Calculated properties

pyrite-type PtSb2 (space group Pa-3), -2.25% biaxial strain in the (001) plane, other dimensions held | PBEsol | lowest zone-centre optic mode frequency (negative when imaginary) 74.37 cm-1